Simulation summary

CoPtPdRu (Pmmm), on the lattice of CoPtPdNi by DFT (LDA) => net magnetic moment 0.44 μB per atom
LiBiO2 (R-3m, no. 166) by DFT (PBE) => mean electron effective mass 0.39 electron masses
W2MoReSeS7, isolated sheet by DFT (PBE) => density of states within about 0.2 eV of the Fermi level 0.421 states/eV per atom, spin polarisation near the Fermi level 45.08 %, largest spin moment on one atom 0.503 μB
ZrSnSe4, sheet, +2.4% uniaxial strain in its plane, at right angles to a shortest lattice vector by DFT (PBEsol) => lattice constant a 3.692 Å, lattice constant b 6.858 Å, mean distance to the nearest neighbour 2.683 Å, height between the outermost atoms 3.168 Å, shortest distance from Se to its first shell of neighbours 2.673 Å, longest distance from Se to its first shell of neighbours 2.809 Å
Hg4SSe3 (P3m1), +1.2% biaxial strain in the (0001) plane by DFT (PBEsol) => energy relative to the unstrained cell 2.102 meV/atom, mean in-plane stress, positive in tension 1.012 GPa
HfTi2ZrSi4 (Pmmm), on the lattice of HfTi2VSi4 by DFT (r2SCAN) => density of states within about 0.2 eV of the Fermi level 0.481 states/eV per atom
Fe4RhCo3 (P4/mmm, no. 123), under 3 GPa by DFT (PBEsol) => change in volume -1.323 %
rock-salt NaCl (Fm-3m), at 3 GPa by DFT (r2SCAN) => melting point 1492 K [observed: NaCl (halite, Fm-3m) at ambient pressure: melting point = 800 °C]
ZnIn2SiO6 (I4/m, no. 87) by DFT (LDA) => mean electron effective mass 0.30 electron masses
Fe13Sn3 (Pm-3m) by WC => density of states within about 0.4 eV of the Fermi level 0.843 states/eV per atom, spin polarisation near the Fermi level -28.93 %, largest spin moment on one atom 2.641 μB
stannous oxide, isolated sheet by RPBE => electron affinity 2.30 eV
YScInN3 (Cm, no. 8), under +3% shear between [001] and [010] by mBJ => calculated smallest direct gap 2.126 eV